DFT results

When one impact of a neutral 25 eV Ar atom on α-cristobalite SiO2(101) bearing 4.9 single silanols per nm² plus 2.5 added HF per nm² (normal incidence at 0 K, aimed 0.1 Å off the highest Si, the path missing an F 0.4 Å above the top by 0.65 Å and an Si 1.1 Å below the top by 0.10 Å) is calculated with r²SCAN (remark: not checked against measurements; a longer run might end differently; one trajectory, not a mean), the lasting energy change (of the relaxed slab and whatever left it, at rest, over the untouched slab and the free projectile) is 1.70 eV.
We ran r2SCAN+rVV10//rev-vdW-DF2 on Rh(CH2CHCH2)3 adsorbed on Rh(111) precovered with 1.9 CH2CHCH2 per nm² (1.57 nm² cell) (remark: the same calculation in rev-vdW-DF2 missed its lab check on clean surfaces; it may split as it lands; the slab's lower magnetic state isn't used) and found that its change in adsorption energy from the clean surface (positive if weaker) is 0.29 eV.
When Σ3 (111)[1-10] symmetric tilt grain-boundary diffusion of the substitutional Ru–vacancy pair, vacancy on Rh sites, in CsCl-type RhAl is calculated with RPBE (remark: not checked against measurements), the segregation energy from the same defect in bulk RhAl (negative if bound) is -0.01 eV.
When H-covered NbN(100) at a coverage of 2.6 H atoms/nm², starting from the clean surface (0.78 nm² surface cell) is calculated with r2SCAN+rVV10, the mean Bader charge before the modification (surface Nb bonded to 1 H of the added atoms) is 1.81 e, the mean Bader charge after the modification (surface Nb bonded to 1 H of the added atoms) is 1.92 e, the mean length of the intact back bonds to N before the modification (surface Nb bonded to 1 H of the added atoms) is 2.190 Å and the mean length of the intact back bonds to N after the modification (surface Nb bonded to 1 H of the added atoms) is 2.235 Å.
When the uncharged aqueous species [Zn(C7H3NO4)(H2O)4] (octahedral, singlet, ligand bound by 1 carboxyl O and 1 ring N; ligand, in any protonation state: dipicolinate) is calculated with B3LYP-D4/C-PCM with no outer waters, the O-H bond length of the most positive H is 0.971 Å, the zero-point energy is 509.4 kJ/mol and the coordination number of Zn is 6.
We ran ωB97M-V/SMD//B3LYP-D4 on the first transition state in the aqueous oxidation of the Si-Ge bond of Si(OH)2-Ge on an edge of a ten-atom cage cut from silicon and capped with H, as on a (100) face, with Si elsewhere (a cluster model of SiGe) by HO2⁻ (3 further explicit waters, etchant at 1 mol/L, multistep oxidation; at this point: Si-O forms) and found that its Si-Ge Wiberg bond order (bond to the leaving group) is 0.85, its intrinsic atomic orbital charge on the central Si is 1.19 e, its intrinsic atomic orbital charge on the leaving Ge is -0.17 e and its Si-O Wiberg bond order (forming bond) is 0.13.
When C in an interstitial position in ZrSi2 (Cmcm) (ground-state configuration, C adjacent to 3 Si and 2 Zr) is calculated with r²SCAN (remark: rough, from a coarse k-mesh), the relaxation volume is 11.9 Å³.
When a Zn atom (bonded to 3 O; to 4 O without the defect; 3.11 Å from the defect) at an O vacancy holding one H (charge +1; as H on metal; the missing O was bonded to 1 In and 3 Zn; nearest metals In at 2.0 Å, Zn at 2.1 Å, Zn at 2.3 Å, Zn at 3.1 Å and Zn at 3.2 Å) in amorphous oxide of In and Zn in the atomic ratio 1:5 is calculated with HSE06 on r2SCAN geometries (remark: such values missed their lab check; a learned potential made the glass), the quadrupole coupling C_Q of ⁶⁷Zn is 55.6 MHz.
When the O vacancy adjacent to a F dopant on an O site in wurtzite BeO (lowest-energy configuration for each charge state) is calculated with DD-r2SCAN (remark: its two charges lie on unlike sites or axes; not checked against measurements), the transition level above valence band (+1/0) is 8.42 eV, the pressure coefficient of the transition level's height above the valence band (+1/0) is 10 meV/GPa and the pressure coefficient of the transition level's depth below the conduction band (+1/0) is 41 meV/GPa.
We ran PBE0-D3(BJ) on r2SCAN+rVV10 geometries on one Kr atom in amorphous InGaZnO4 (at one cell's lowest site, centred 1.2 Å from the nearest atom of the undisturbed glass, closest contact Kr to O 2.70 Å) (remark: not checked against measurements; a learned potential made the glass; bonds of the glass change) and found that its solution energy (from the free gas, negative if bound) is 1.85 eV.
We ran PBEsol ΔSCF on r2SCAN+rVV10 geometries on a C atom (bonded to 3 H and Si; one of 3 alike) of intact adsorbed SiMe3(NMe2) on bare W(110) surface (surface coverage 0.88 nm⁻²) (remark: not checked against measurements; the hole is probably overscreened in this small cell; a charge-transfer final state, so the main line may lie higher) and found that its core-level C 1s binding-energy shift (relative to C bonded to 3 H and Si in gaseous SiMe3(NMe2), after adding the adsorbate-free surface's work function) is 0.29 eV.
When interstitial vanadium (V, which isn't a vacancy) in diamond-cubic Ge (Fd-3m) (at the measured lattice, charge +2, spin 3/2, about Td symmetry, nucleus: V with 10 Ge at 2.58 to 2.86 Å, part of the defect and with the most spin) is calculated with r2SCAN on HSE06 geometries (remark: not checked against measurements), the quadrupole coupling eQVzz/h of ⁵¹V is 0.00 MHz.
When RuH2(PF3)4 on O/Ru(0001) at an O precoverage of 7.5 atoms/nm² (surface cell area 1.59 nm²) is calculated with r2SCAN+rVV10//rev-vdW-DF2 (remark: the same calculation in rev-vdW-DF2 missed its lab check on clean surfaces; an adsorbed state may be short-lived; it may split as it lands), the adsorption energy (negative if bound) is -1.78 eV.
We ran r2SCAN+rVV10 on an α-In2Se3-type monolayer of AlInSe2Te (Se-Al-Te-In-Se from the bottom) (the polar form is the one with its fourfold metal below, in a form with the polarity reversed, on its own relaxed lattice) (remark: not checked against measurements) and found that its energy relative to the polar form is -31.94 meV per 5-atom cell.
We ran r²SCAN on interstitial hydrogen in amorphous indium aluminum zinc oxide (In:Al:Zn = 3:1:2) (realization no. 5 of the 154-atom cell, electron chemical potential at the CBM, atomic reference ½H2) (remark: a learned potential made the glass; not checked against measurements; the trap may ionise in a larger cell) and found that its formation energy at the most stable site (charge -1, as a hydroxyl beside two trapped electrons) is 0.46 eV.
We ran rev-vdW-DF2 on the reaction Ir(acac)3* → Ir(acac)2* + acac* on Ir(111) precovered with 3.7 CH3 per nm² (1.61 nm² cell, acac: acetylacetonate) (remark: this method missed its lab check on clean surfaces' barriers; DFT didn't follow the whole path) and found that its activation barrier from the adsorbed reactant is 1.44 eV.
When the reaction PH3(g) → PH2* + H* (dissociative adsorption; PH2 goes to the N atom and H to the In atom) at two bonded surface atoms (bare In and bare N) on clean (10-10) surface of InN (1.61 nm² surface cell) is calculated with RPBE//r2SCAN+rVV10 (remark: r2SCAN+rVV10 missed its lab check on barriers), the activation barrier (from the adsorbed state) is 0.81 eV, the transition-state energy (relative to the separated reactants) is 0.19 eV and the reverse barrier is 1.60 eV.
We ran LDA on a 6-layer stack of BN in Ab Bc Ca Ab Ca Ab stacking (sites labeled bottom to top, uppercase for anions and lowercase for cations) (remark: not checked against measurements; the LDA lacks long-range dispersion) and found that its interlayer binding energy (per interface) is 10.28 meV/Å².
When an In atom (bonded to 6 O; 3.27 Å from the defect) at interstitial H (charge -1; as H on metal; nearest metals Zn at 1.6 Å, Zn at 1.8 Å, Ga at 2.5 Å, Zn at 3.1 Å and In at 3.2 Å) in amorphous multicomponent oxide with In, Ga and Zn cations in a mole ratio of 1:3:6 is calculated with LAK on r2SCAN geometries (remark: such values missed their lab check, which had only other elements; a learned potential made the glass; usually not the lowest form at this charge), the quadrupole coupling C_Q of ¹¹⁵In is -113 MHz.
When the second transition state in the aqueous cleavage of the Si-Br bond of Si(SiH3)3-Br (a cluster model of silicon after a halogen's etch) by water (2 further explicit waters, in pure water, associative path; at this point: Si-Br breaks and H transfer) is calculated with ωB97M-V/SMD//B3LYP-D4, the Si-Br Wiberg bond order (bond to the leaving group) is 0.23, the intrinsic atomic orbital charge on the central Si is 0.37 e and the intrinsic atomic orbital charge on the leaving Br is -0.70 e.
When a C atom (in CHF2; bonded to H and 2 F, and to O of the surface) of reacted CF2 (turned into CHF2 (with H from the slab, on O)) on O-terminated TiN(111) (1 ML of O on the sites of the next N layer, with H on one third of the O atoms) (surface coverage 1.08 nm⁻²) is calculated with r2SCAN ΔSCF on r2SCAN+rVV10 geometries (remark: its lab check passed, but had no case like this; an idealized termination; other products may be lower), the core-level C 1s binding energy (from the Fermi level, calibrated to one measured line) is 291.52 eV.
We ran RPBE at r2SCAN's lattice on a Te dopant on a P site adjacent to a N dopant on a P site in 3C-GaP (charge +1, Cs symmetry, local vibrational mode: the highest of 3, mainly a stretch of Ga-N) and found that its harmonic wavenumber (64-site cell, one k-point) is 500 cm-1.
When acetic acid adsorbed on hydroxylated monoclinic ZrO2(001), with 7.5 bridging OH per nm² (coverage 0.93 per nm², intact) is calculated with rev-vdW-DF2//r2SCAN+rVV10 (remark: not checked against measurements; at best metastable, as a reacted form is lower in r2SCAN+rVV10), the adsorption energy (negative if bound) is -1.18 eV.
When the etch reaction MgCl2(s) + 2 Htfac(g) → Mg(tfac)2(g) + 2 HCl(g) (tfac = trifluoroacetylacetonate) of MgCl2 bulk (R-3m) is calculated with ωB97M-V//r2SCAN+rVV10 (remark: only r2SCAN+rVV10 has a lab check's verdict), the overall reaction energy per atom removed is 1.37 eV.